With r²SCAN, we obtain for ZnInAl4As5Te in Pmn21 a bulk modulus K of 67 GPa.

With the study of a molecule's splitting in DFT (r2SCAN, on a path from the gas that only a learned potential relaxed), we obtain for the Ca<sub>4</sub>TeO<sub>7</sub>(001) surface in P2<sub>1</sub> (remark: on (001)) an activation barrier E<sub>a</sub> for dissociative adsorption of H<sub>2</sub>(g) calculated with the r2SCAN functional of 0 eV.